Simulation summary

PET-MAD, on structures that it relaxed and DFT didn't gives the Sc5Zr4N10 (010) surface (C2/m, monoclinic) (remark: on (010), O next to Zr, H to N and Zr) an energy barrier for H2O(ads) dissociation from a machine learning force field (MLFF), with structures optimised by the same model of 0.04 eV and a MLIP transition-state energy for H2O dissociation on MLIP-relaxed structures of -0.97 eV. PET-MAD, on structures that it relaxed and DFT didn't gives the Ti3TlN (100) surface (Pm-3m, cubic) (remark: on the Ti2N side of (100), O next to Ti, H to N and Ti) an energy barrier for H2O(ads) dissociation from a machine learning force field (MLFF), with structures optimised by the same model of 0.34 eV and a MLIP transition-state energy for H2O dissociation on MLIP-relaxed structures of -0.413 eV. PET-MAD, on structures that it relaxed and DFT didn't gives the (100) surface of HfZr3BN3 (Pm-3m) (remark: on the HfZrN2 side of (100), O next to Hf, H to Hf and N) an energy barrier for H2O(ads) dissociation from a machine learning force field (MLFF), with structures optimised by the same model of 0.18 eV and a MLIP transition-state energy for H2O dissociation on MLIP-relaxed structures of -0.56 eV. PET-MAD, on structures that it relaxed and DFT didn't predicts that the Hf3Co8Ga (0001) surface (R-3m, rhombohedral) (remark: on (0001), O next to Hf, H to Co and Hf) has an energy barrier for H2O(ads) dissociation from a machine learning force field (MLFF), with structures optimised by the same model of 0.31 eV, a MLIP transition-state energy for H2O dissociation on MLIP-relaxed structures of -0.935 eV and an E_ads(dissociated H2O, adjacent fragments, MLIP//MLIP) of -2.24 eV. PET-MAD, on structures that it relaxed and DFT didn't gives the LaOs2Si2 (001) surface (I4/mmm, tetragonal) (remark: on (001), O next to La, H to La and Si) an energy barrier for H2O(ads) dissociation from a machine learning force field (MLFF), with structures optimised by the same model of 0.29 eV, a MLIP transition-state energy for H2O dissociation on MLIP-relaxed structures of -0.45 eV and an E_ads(dissociated H2O, adjacent fragments, MLIP//MLIP) of -1.75 eV. PET-MAD, on structures that it relaxed and DFT didn't predicts that the (100) surface of rock-salt ZrN (Fm-3m) (remark: on (100), O next to Zr, H to N and Zr) has an energy barrier for H2O(ads) dissociation from a machine learning force field (MLFF), with structures optimised by the same model of 0.38 eV and a MLIP transition-state energy for H2O dissociation on MLIP-relaxed structures of -0.28 eV. PET-MAD, on structures that it relaxed and DFT didn't gives the (110) surface of In2Si2O7 (C2/m) (remark: on (110), O next to In, H to O) an energy barrier for H2O(ads) dissociation from a machine learning force field (MLFF), with structures optimised by the same model of 0.46 eV, a MLIP transition-state energy for H2O dissociation on MLIP-relaxed structures of -0.75 eV and an E_ads(dissociated H2O, adjacent fragments, MLIP//MLIP) of -0.75 eV. PET-MAD, on structures that it relaxed and DFT didn't gives the Gd2Hf2O7 (110) surface (Fd-3m, cubic) (remark: on (110), O next to Gd, H to Gd and O) an energy barrier for H2O(ads) dissociation from a machine learning force field (MLFF), with structures optimised by the same model of 0.02 eV. PET-MAD, on structures that it relaxed and DFT didn't predicts that the WMoSi4 (110) surface (P4/mmm, tetragonal) (remark: on (110), O next to W, H to Si and W) has an energy barrier for H2O(ads) dissociation from a machine learning force field (MLFF), with structures optimised by the same model of 0.97 eV, a MLIP transition-state energy for H2O dissociation on MLIP-relaxed structures of -0.06 eV and an E_ads(dissociated H2O, adjacent fragments, MLIP//MLIP) of -0.64 eV.